Computed values

amorphous Si3N4 film surface with NH2 and NH site densities of 4.3 and 4.3 nm⁻², respectively, tetrakis(dimethylamido)hafnium adsorbed on a full inhibitor layer of HCOOH (bound by HCOOH + NH2* → CHO2* + NH3; 4.3 per nm²), less one molecule per cell,, 1.16 nm² of surface per supercell by transition-state theory on r2SCAN+rVV10 (remark: not checked against measurements; one patch of a glass that a learned potential made; the slab has a lower form; with estimated vibrations) => activation energy for molecular desorption from the Arrhenius equation at 250 °C 1.08 eV, log10(ν_des / s⁻¹) for desorption of the intact molecule at 250 °C 22.8, log10[k_des,mol (s⁻¹)] at 150 °C 9.9, log10[k_des,mol (s⁻¹)] at 250 °C 12.3
clean Cu(111), tetrakis(ethylmethylamido)hafnium adsorbed on a full inhibitor layer of acetylacetone (enol) (bound by Hacac → C5H7O2* + ½ H2; 2.7 per nm²), 1.48 nm² of surface per supercell by transition-state theory on r2SCAN+rVV10 (remark: not checked against measurements; the inhibitors move aside, over an unknown barrier; with estimated vibrations) => activation energy for molecular desorption from the Arrhenius equation at 250 °C 1.22 eV, log10(ν_des / s⁻¹) for desorption of the intact molecule at 250 °C 21.1, log10[k_des,mol (s⁻¹)] at 150 °C 6.6, log10[k_des,mol (s⁻¹)] at 250 °C 9.4, log10[k_des,mol (s⁻¹)] at 350 °C 11.3
amorphous TiO2 with 4.1 OH per nm², H2O adsorbed on a full inhibitor layer of acetic acid (bound by AcOH + OH* → C2H3O2* + H2O; 4.1 per nm²), 1.46 nm² cell by transition-state theory on rev-vdW-DF2//r2SCAN+rVV10 (remark: r2SCAN+rVV10 missed its lab check on layers' densities and losses; includes a rearrangement of the surface; one patch of a glass that a learned potential made) => activation energy for molecular desorption from the Arrhenius equation at 250 °C 0.62 eV, log10[k_des,mol (s⁻¹)] at 150 °C 10.0, log10[k_des,mol (s⁻¹)] at 250 °C 11.4, log10[k_des,mol (s⁻¹)] at 350 °C 12.4, log10[k_des,mol (s⁻¹)] at 450 °C 13.0
adsorbate-free amorphous HfO2, aniline adsorbed, 1.19 nm² of surface per supercell by transition-state theory on HSE06-D3(BJ)//r2SCAN+rVV10 (remark: not checked against measurements; one patch of a glass that a learned potential made) => activation energy for molecular desorption from the Arrhenius equation at 250 °C 2.17 eV, log10[k_des,mol (s⁻¹)] at 150 °C -7.7, log10[k_des,mol (s⁻¹)] at 250 °C -2.8, log10[k_des,mol (s⁻¹)] at 350 °C 0.6, log10[k_des,mol (s⁻¹)] at 450 °C 3.0
bare W(110), bis(ethylcyclopentadienyl)ruthenium adsorbed on a full inhibitor layer of aniline (bound by aniline → C6H6N* + ½ H2; 2.0 per nm²), 1.48 nm² cell by transition-state theory on optB88-vdW//r2SCAN+rVV10 (remark: not checked against measurements; with estimated vibrations) => activation energy for molecular desorption from the Arrhenius equation at 250 °C 1.10 eV, log10[k_des,mol (s⁻¹)] at 150 °C 5.2, log10[k_des,mol (s⁻¹)] at 250 °C 7.7, log10[k_des,mol (s⁻¹)] at 350 °C 9.4
amorphous SiO2 with 4.1 OH per nm², dimethylbis(methylcyclopentadienyl)hafnium adsorbed on a full inhibitor layer of (dimethylamino)trimethylsilane (bound by SiMe3(NMe2) + H* → SiC3H9* + C2H7N; 2.8 per nm²), less one molecule per cell,, 1.45 nm² cell by transition-state theory on HSE06-D3(BJ)//r2SCAN+rVV10 (remark: not checked against measurements; one patch of a glass that a learned potential made; the slab has a lower form; with estimated vibrations) => activation energy for molecular desorption from the Arrhenius equation at 250 °C 0.85 eV, log10[k_des,mol (s⁻¹)] at 150 °C 8.3, log10[k_des,mol (s⁻¹)] at 250 °C 10.2, log10[k_des,mol (s⁻¹)] at 350 °C 11.5
clean Mo(110), methanethiol adsorbed, 1.12 nm² of surface per supercell by transition-state theory on rev-vdW-DF2//r2SCAN+rVV10 (remark: this method missed its lab check on desorption) => activation energy for molecular desorption from the Arrhenius equation at 250 °C 1.53 eV, log10[k_des,mol (s⁻¹)] at 150 °C -1.1, log10[k_des,mol (s⁻¹)] at 250 °C 2.4, log10[k_des,mol (s⁻¹)] at 350 °C 4.8, log10[k_des,mol (s⁻¹)] at 450 °C 6.4
w-CoO(0001) with a bridging OH density of 5.7 × 10¹⁴ cm⁻² (Co native oxide model), MoCl5 adsorbed, 1.40 nm² of surface per supercell by transition-state theory on r2SCAN+rVV10 (remark: not checked against measurements; includes a rearrangement of the surface) => activation energy for molecular desorption from the Arrhenius equation at 250 °C 4.37 eV, log10(ν_des / s⁻¹) for desorption of the intact molecule at 250 °C 17.5, log10[k_des,mol (s⁻¹)] at 150 °C -34.5, log10[k_des,mol (s⁻¹)] at 250 °C -24.5, log10[k_des,mol (s⁻¹)] at 350 °C -17.8, log10[k_des,mol (s⁻¹)] at 450 °C -12.9
a-Al2O3 with a surface OH coverage of 7.2 per nm², WF6 adsorbed, 1.11 nm² of surface per supercell by transition-state theory on HSE06-D3(BJ)//r2SCAN+rVV10 (remark: not checked against measurements; includes a surface proton's move; one patch of a glass that a learned potential made; the slab has a lower form) => activation energy for molecular desorption from the Arrhenius equation at 250 °C 1.73 eV, log10[k_des,mol (s⁻¹)] at 150 °C -2.0, log10[k_des,mol (s⁻¹)] at 250 °C 1.9, log10[k_des,mol (s⁻¹)] at 350 °C 4.6, log10[k_des,mol (s⁻¹)] at 450 °C 6.5
amorphous Si2N2O with 1.7 NH2, 3.4 OH and 3.4 NH per nm², B2H6 adsorbed, 1.18 nm² cell by transition-state theory on ωB97M-V//r2SCAN+rVV10 (remark: not checked against measurements; one patch of a glass that a learned potential made; the slab has a lower form) => activation energy for molecular desorption from the Arrhenius equation at 250 °C 0.31 eV, log10[k_des,mol (s⁻¹)] at 150 °C 11.2, log10[k_des,mol (s⁻¹)] at 250 °C 11.9, log10[k_des,mol (s⁻¹)] at 350 °C 12.4, log10[k_des,mol (s⁻¹)] at 450 °C 12.7
native oxide of tungsten, modeled as amorphous WO3 with 4.1 OH per nm², acetylacetone (enol) adsorbed, 1.46 nm² of surface per supercell by transition-state theory on r2SCAN+rVV10 (remark: not checked against measurements; one patch of a glass that a learned potential made) => activation energy for molecular desorption from the Arrhenius equation at 250 °C 0.98 eV, log10(ν_des / s⁻¹) for desorption of the intact molecule at 250 °C 18.7, log10[k_des,mol (s⁻¹)] at 150 °C 7.0, log10[k_des,mol (s⁻¹)] at 250 °C 9.2, log10[k_des,mol (s⁻¹)] at 350 °C 10.7, log10[k_des,mol (s⁻¹)] at 450 °C 11.8
AlN(0001) with 3/4 ML NH2 and 1/4 ML NH3 on the top-layer Al atoms, aniline adsorbed, 1.00 nm² of surface per supercell by transition-state theory on ωB97M-V//r2SCAN+rVV10 (remark: not checked against measurements; the polar slab has an unscreened field) => activation energy for molecular desorption from the Arrhenius equation at 250 °C 0.62 eV, log10[k_des,mol (s⁻¹)] at 150 °C 9.3, log10[k_des,mol (s⁻¹)] at 250 °C 10.7, log10[k_des,mol (s⁻¹)] at 350 °C 11.7, log10[k_des,mol (s⁻¹)] at 450 °C 12.3
bare TiSi2(001) in the C54 phase, tricarbonyl(trimethylenemethane)ruthenium adsorbed on a full inhibitor layer of bis(dimethylamino)dimethylsilane (bound by SiMe2(NMe2)2 → SiC4H12N* + C2H6N*; 1.3 per nm²), less one molecule per cell,, 1.57 nm² of surface per supercell by transition-state theory on rev-vdW-DF2//r2SCAN+rVV10 (remark: not checked against measurements; the slab has a lower form; with estimated vibrations) => activation energy for molecular desorption from the Arrhenius equation at 250 °C 1.84 eV, log10[k_des,mol (s⁻¹)] at 150 °C -2.7, log10[k_des,mol (s⁻¹)] at 250 °C 1.5, log10[k_des,mol (s⁻¹)] at 350 °C 4.3
Cu2O(100) with 5.6 bridging OH/nm² (model of native copper oxide), MoCl5 adsorbed on a full inhibitor layer of ethanol (bound by EtOH + OH* → C2H5O* + H2O; 5.6 per nm²), less one molecule per cell,, 1.43 nm² of surface per supercell by transition-state theory on r2SCAN+rVV10 (remark: not checked against measurements; with estimated vibrations) => activation energy for molecular desorption from the Arrhenius equation at 400 °C 1.88 eV, log10(ν_des / s⁻¹) for desorption of the intact molecule at 400 °C 17.4, log10[k_des,mol (s⁻¹)] at 250 °C -0.7, log10[k_des,mol (s⁻¹)] at 400 °C 3.4, log10[k_des,mol (s⁻¹)] at 550 °C 5.9
clean Co(0001), tricarbonyl(trimethylenemethane)ruthenium adsorbed on a full inhibitor layer of acetylacetone (enol) (bound by Hacac → C5H7O2* + ½ H2; 2.7 per nm²), less one molecule per cell,, 1.47 nm² of surface per supercell by transition-state theory on optB88-vdW//r2SCAN+rVV10 (remark: not checked against measurements; the inhibitors move aside, over an unknown barrier; with estimated vibrations) => activation energy for molecular desorption from the Arrhenius equation at 250 °C 2.42 eV, log10[k_des,mol (s⁻¹)] at 150 °C -10.7, log10[k_des,mol (s⁻¹)] at 250 °C -5.2, log10[k_des,mol (s⁻¹)] at 350 °C -1.4
clean Ru(0001), tetrakis(tert-butoxo)hafnium adsorbed on a full inhibitor layer of trimethoxy(propyl)silane (bound by Si(nPr)(OMe)3 → SiC6H15O3* + ½ H2; 1.9 per nm²), 1.57 nm² of surface per supercell by transition-state theory on r2SCAN+rVV10 (remark: not checked against measurements; with estimated vibrations) => activation energy for molecular desorption from the Arrhenius equation at 250 °C 0.90 eV, log10(ν_des / s⁻¹) for desorption of the intact molecule at 250 °C 20.8, log10[k_des,mol (s⁻¹)] at 150 °C 10.1, log10[k_des,mol (s⁻¹)] at 250 °C 12.1
clean TiN(100) surface, hexafluoroacetylacetone (enol) adsorbed, 1.16 nm² of surface per supercell by transition-state theory on optB88-vdW//r2SCAN+rVV10 (remark: not checked against measurements) => activation energy for molecular desorption from the Arrhenius equation at 250 °C 2.97 eV, log10[k_des,mol (s⁻¹)] at 150 °C -16.1, log10[k_des,mol (s⁻¹)] at 250 °C -9.3, log10[k_des,mol (s⁻¹)] at 350 °C -4.7, log10[k_des,mol (s⁻¹)] at 450 °C -1.4
hydroxylated monoclinic ZrO2(-111) facet bearing 4.5 bridging OH groups per square nanometer, MoO2Cl2 adsorbed on a full inhibitor layer of (dimethylamino)trimethylsilane (bound by SiMe3(NMe2) + H* → SiC3H9* + C2H7N; 3.0 per nm²), less one molecule per cell,, 1.33 nm² of surface per supercell by transition-state theory on r2SCAN+rVV10 (remark: not checked against measurements; with estimated vibrations) => activation energy for molecular desorption from the Arrhenius equation at 400 °C 1.87 eV, log10(ν_des / s⁻¹) for desorption of the intact molecule at 400 °C 18.7, log10[k_des,mol (s⁻¹)] at 250 °C 0.6, log10[k_des,mol (s⁻¹)] at 400 °C 4.6, log10[k_des,mol (s⁻¹)] at 550 °C 7.2
a-Ta2O5 with a surface OH coverage of 4.7 per nm², MoOCl4 adsorbed, 1.27 nm² of surface per supercell by transition-state theory on rev-vdW-DF2//r2SCAN+rVV10 (remark: not checked against measurements; includes a surface proton's move; one patch of a glass that a learned potential made; the slab has a lower form) => activation energy for molecular desorption from the Arrhenius equation at 250 °C 1.34 eV, log10[k_des,mol (s⁻¹)] at 150 °C 1.4, log10[k_des,mol (s⁻¹)] at 250 °C 4.5, log10[k_des,mol (s⁻¹)] at 350 °C 6.6, log10[k_des,mol (s⁻¹)] at 450 °C 8.0